- Al(CH₃)I₂(a) → AlI₂(a) + CH₃(a), Al₃Sc(111), Al/Sc termination: optB88-vdW//rev-vdW-DF2 (remark: this method puts whole depositions too far uphill) ΔEr (each adsorbed species calculated separately) 0.44 eV
- isolated neutral Cl–K diatomic system, lowest electronic state found, head-on collision, vs. center-of-mass energy: scalar-relativistic r²SCAN (remark: not checked against measurements) distance of closest approach r0 at E = 1000 eV 0.4531 Å, distance of closest approach r0 at E = 3000 eV 0.2926 Å
- gas-phase ion-pair formation e⁻ + Mo(NtBu)Br → MoBr⁻ + NtBu⁺ (rearranged) + e⁻: B2GP-PLYP-D3(BJ)//ωB97X-D3(BJ) (remark: not checked against measurements) thermochemical onset at 0 K 9.70 eV
- tetragonal (P42/nmc) ZrO2 with Y on 12.5% of the cation sites and Nb on 12.5% of the cation sites, stress-free, one quasi-random Zr24Y4Nb4O64 cell: DFT-PBEsol (remark: not checked against measurements) mean optical dielectric constant 5.55
- zinc-blende SiGe (space group F4̄3m, #216), B in an interstitial position (Bᵢ), ordered compound, not a random alloy, M_tot(q = +1) = 0 μB, M_tot(q = 0) = 1 μB, q = +1 in a local, not global, energy minimum: DD-r²SCAN (remark: one charge is never the lowest (negative U); such values missed their lab check) vertical photoluminescence energy for electron capture at charge +1 0.47 eV, vertical optical transition energy for electron ionization at q = 0 0.78 eV, vertical transition energy for radiative hole capture, initial charge state 0 0.32 eV, E_opt (vertical), hole photoionization to the valence band from charge +1 0.63 eV
- polar orthorhombic (Pca21) ZrO2 with Ge on 9.38% of the cation sites, stress-free, one quasi-random Zr29Ge3O64 cell, single domain, axis 1 the long one and 3 along the polarization as counted from fluorite: r²SCAN+rVV10 (remark: not checked against measurements; the polar phase is strongly distorted) stiffness matrix element C11 287 GPa, stiffness matrix element C22 372 GPa, stiffness matrix element C33 387 GPa, stiffness matrix element C23 136 GPa, stiffness matrix element C13 100 GPa, stiffness matrix element C12 121 GPa
- amorphous Si₃N₄ surface with 4.3 NH₂ nm⁻² and 4.3 NH nm⁻², reaction N-H* + MoCl5 → N-MoCl4* + HCl at a full inhibitor layer of benzotriazole (bound by benzotriazole + NH2* → C6H4N3* + NH3; 3.4 per nm²), supercell area of 1.16 nm²: HSE06-D3(BJ)//r²SCAN+rVV10 (remark: not checked against measurements; its edge-sharing tetrahedra may be unusually reactive; one patch of a glass that a learned potential made; other bonds change too; the by-product is still bonded; the slab has a lower form) E(intermediate with bound byproduct) − E(separated reactants) 0.38 eV
- O at the Σ7 (111) twist grain boundary in fcc Cu, 0.86 solute atoms per nm²: DFT-r2SCAN (remark: this method missed its lab check) most negative segregation energy among the sites, from the most stable site in bulk Cu (negative = attractive) -0.79 eV
- alpha-MoTe₂, F in an interstitial position (Fᵢ): DFT-HSE06 r_min(F–Te), charge state q = +1 1.94 Å
- zinc-blende ZnSe (space group F4̄3m, #216), Hf at the Zn position (Hf_Zn): r²SCAN with HSE06 band edges + a polaron self-interaction correction (remark: such peaks were too low in GaN) peak photon energy emitted if hole capture by the +1 charge state is radiative 1.40 eV
- amorphous SiO₂ with a surface OH density of 4.1 nm⁻², etch step (*O)2SiF2 + HCOOH(g) → (*O)SiF2(OCHO) + *OH (HCOOH breaking the Si-O back bond; once the site has reacted with 1 HF), fourfold-coordinated Si, initially 1.57/1.58 Å from its F neighbors and 1.60/1.61 Å from its O neighbors, 1.61 Å bond dissociates, 1.45 nm² simulation cell: r²SCAN+rVV10 (remark: one patch of a glass that a learned potential made; one site of one small amorphous model; the surface is metastable, as it has a lower form; so low a frequency is only rough) lower bound on the magnitude of the TS imaginary frequency 59 1/cm
- Mo(110) whose terrace holds 0.9 F atoms per nm², etch step *Mo + *F → MoF(g) (the Mo is an adatom, and takes F from the terrace), cell area 1.12 nm²: r²SCAN+rVV10 (remark: not checked against measurements; a higher saddle may lie on the way) activation energy Ea 0.50 eV, reverse activation barrier relative to the adsorbed products 0.31 eV
- tetragonal (P42/nmc) Hf0.5Zr0.5O2 with La on 6.25% of the cation sites and compensating vacancies on 1.56% of the O sites, clamped to the polar phase's (111) plane at +3% biaxial strain, in its own lowest orientation, one quasi-random Hf15Zr15La2O63 cell: r²SCAN+rVV10 (remark: the tetragonal cell is distorted, and is tetragonal only on average) average effective coordination number of O 3.3, mean bond distance of O to its bonded neighbours 2.155 Å
- SnCl₂I → SnClI + Cl (gas phase): CCSD(T)//ωB97X-D3(BJ) (remark: not checked against measurements) ΔE_diss(0 K) 1.93 eV
- gas-phase dissociation NbF4(NHMe)⁺ → NbF3(NHMe) + F⁺: ωB97M-V//ωB97X-D3(BJ) (remark: not checked against measurements; the ion is at best metastable) dissociation energy at 0 K 13.51 eV
- cubic InAs (space group F4̄3m, #216), Zr at the In position (Zr_In), charge state +1, free-carrier scattering neglected: r²SCAN + T-matrix and Boltzmann transport (remark: this method missed its lab check on dopants that give free carriers; the defect's scattering is probably a little low; the host's gap nearly or wholly closes in this functional) κph (T = 300 K, n_def = 1 × 10¹⁷ cm⁻³) 24.2 W/(m K), κL at 300 K with 1 × 10¹⁸ defects/cm³ 24.0 W/(m K), κL at 300 K with 1 × 10¹⁹ defects/cm³ 22.4 W/(m K), phonon thermal conductivity at 300 K and a defect density of 1 × 10²⁰ cm⁻³ 15.5 W/(m K), lattice thermal conductivity at 300 K for a defect concentration of 1 × 10²¹ cm⁻³ 7.33 W/(m K)